- trigonal SrPb₃YbSnTe₆ in #156: r2SCAN+rVV10 shear modulus of elasticity 25 GPa, elastic modulus 64 GPa